Calculated properties

Task: estimate the HISS result for a Ti–Li defect pair (Ti_Hf–Li_i) in monoclinic HfO2 (P21/c) (total spin moment of 1 μB in the 0 charge state and 2 μB in the -1 charge state) (remark: the host also self-traps holes; such values missed their lab check).
Answer: PL band width W(0 K) for hole capture by the -1 state 0.58 eV

Q: What does HSE06 give for an Al–vacancy defect pair (Al_Si–Va_Si) in 4H-SiC (P63mc) (Si_h–Si_k site pair, M(q = -1) = 2 μ_B, M(q = -2) = 3 μ_B) (remark: the same atoms are lower as another defect; the spin is unsure; may be a broken-symmetry spin state; the pair isn't bound at some charges; such values missed their lab check)?
A: The free-to-bound emission linewidth at 0 K (electron capture in charge state -1) is 0.32 eV and the PL band width W(0 K) for hole capture by the -2 state is 0.32 eV.